Calculated properties

Compound, Space group, Functional, Heat of formation [eV/atom]
HfLaSbO6, P2_1/m, r2SCAN+rVV10, -3.02